DFT results

Q: What does LDA give for Co₇In in Fm3̄m (remark: doubtful)?
A: The DOS within ~0.2 eV of EF is 1.673 states/eV per atom.

Task: estimate the WC result for AgSnSb in P3m1 (+1% biaxial strain in the (0001) plane).
Answer: DOS within ~0.2 eV of EF 0.482 states/eV per atom and average electron speed at the Fermi level 8.408 10⁵ m/s

Task: estimate the r2SCAN result for MoRu₈ in I4/mmm.
Answer: DOS within ~0.2 eV of EF 1.029 states/eV per atom

Q: What does r2SCAN give for Pd₂Cu₃In₂ in C2/m (on the lattice of Pd2Au3In2)?
A: The DOS within ~0.2 eV of EF is 0.314 states/eV per atom.

Task: estimate the HISS result for HfMo₃C₂N₂ in C2/m.
Answer: DOS within ~0.2 eV of EF 0.078 states/eV per atom

Q: What does r²SCAN+D3(BJ) give for Pd3SeS3Te2 in P3m1 (on the lattice of Pt3SeS3Te2)?
A: The DOS within ~0.2 eV of EF is 0.409 states/eV per atom.

Task: estimate the PBEsol+SOC result for CoAu₅ in P4/mmm.
Answer: DOS within ~0.2 eV of EF 0.731 states/eV per atom, largest atomic spin magnetic moment 1.774 Bohr magnetons and magnitude of the largest atomic orbital magnetic moment 0.061 Bohr magnetons

Q: What does PBEsol give for epsilon1-Cu3Ge in Pmmn (-1% biaxial strain in the (001) plane)?
A: The DOS within ~0.2 eV of EF is 0.276 states/eV per atom, the E(ε) − E(0) is 1.800 meV per atom and the mean in-plane normal stress in the tension-positive convention is -2.065 GPa.

Q: What does WC give for SrCuZnGe₂ in I4̄m2?
A: The DOS within ~0.2 eV of EF is 0.239 states/eV per atom.

Task: estimate the rev-vdW-DF2 result for hydrogen iodide in Fm3̄m (at 1.5 GPa).
Answer: DOS within ~0.2 eV of EF 0.565 states/eV per atom and average electron speed at the Fermi level 5.551 10⁵ m/s

Q: What does revTPSS give for MoCo₂Ti in I4/mmm?
A: The DOS within ~0.2 eV of EF is 1.134 states/eV per atom and the average electron speed at the Fermi level is 3.282 10⁵ m/s.

Task: estimate the r²SCAN+rVV10 result for Ga₄BN₄As in R3m (on the lattice of Al4BN4As).
Answer: DOS within ~0.2 eV of EF 0.104 states/eV per atom

Task: estimate the HSE06 result for La₂RhCuB₂N₂ in P4̄m2.
Answer: DOS within ~0.2 eV of EF 0.318 states/eV per atom, G_VRH 66.82 GPa, Young's modulus E in the Hill approximation 174.9 GPa, elastic modulus C11 214.2 GPa, elastic modulus C12 136.7 GPa and elastic modulus C13 108.8 GPa

Task: estimate the PBEsol result for BaMgCu in P4/nmm (on the lattice of BaMgAu).
Answer: DOS within ~0.2 eV of EF 0.809 states/eV per atom

Q: What does LDA give for TiMn₂Fe₅ in I4/mmm (at 10 GPa)?
A: The DOS within ~0.2 eV of EF is 1.278 states/eV per atom, the DOS spin polarization near EF is -19.93 % and the largest atomic spin magnetic moment is 0.630 Bohr magnetons.

Task: estimate the HSE06+D3(BJ) result for gray arsenic (+4.5% uniaxial strain along [11-20]) (remark: doubtful: the k-mesh, or the interpolation on it, may be too coarse).
Answer: DOS within ~0.2 eV of EF 0.052 states/eV per atom

Task: estimate the PBEsol result for NbPdAg in I4mm (remark: doubtful: the average over energy may be far from the value at the Fermi level itself, and can even change the other way).
Answer: DOS within ~0.2 eV of EF 0.569 states/eV per atom

Task: estimate the r²SCAN+SOC result for SrCu2CdSb2 in P-3m1.
Answer: DOS within ~0.2 eV of EF 0.127 states/eV per atom

Task: estimate the r²SCAN-L result for Co3Ni4 in I4/mmm (+2.4% uniaxial strain along [001]).
Answer: DOS within ~0.2 eV of EF 1.035 states/eV per atom, DOS spin polarization near EF -72.30 % and largest atomic spin magnetic moment 1.751 Bohr magnetons

Task: estimate the HSE06 result for Pt2Si in P-62m.
Answer: DOS within ~0.2 eV of EF 0.164 states/eV per atom

Q: What does r²SCAN+SOC give for Rh₇Cd in Fm3̄m (on the lattice of Rh7In)?
A: The DOS within ~0.2 eV of EF is 1.143 states/eV per atom.

Task: estimate the LDA result for Fe3Ir in P4/mmm (+1.2% biaxial strain in the (001) plane).
Answer: DOS within ~0.2 eV of EF 0.940 states/eV per atom, average electron speed at the Fermi level 2.962 10⁵ m/s, DOS spin polarization near EF -3.67 % and largest atomic spin magnetic moment 2.576 Bohr magnetons

Q: What does LDA give for Sn₃S₄Te₂ in P3m1 (+2% biaxial strain in the (0001) plane, other dimensions held)?
A: The DOS within ~0.2 eV of EF is 0.246 states/eV per atom.

Task: estimate the rev-vdW-DF2 result for TaMo₂S₃Se₃ in Cm (+1% biaxial strain in the (001) plane).
Answer: DOS within ~0.2 eV of EF 0.375 states/eV per atom, E(ε) − E(0) 1.269 meV per atom and mean in-plane normal stress in the tension-positive convention 1.167 GPa